compound, system, theory, remark, IAO partial charge on C in the ground state [e]
SiO₂-covered 4H-SiC(112̄0), C atom (bonded to 4 Si at 1.83 to 1.91 Å; 1.9 Å from the defect's centre; 2.3 Å into the 4H-SiC from the interface) at a Si dangling bond (backed by three C) (charge -1; 0.6 Å into the 4H-SiC from the interface) in a stack, DFT-HSE06, one small model of the interface, -1.09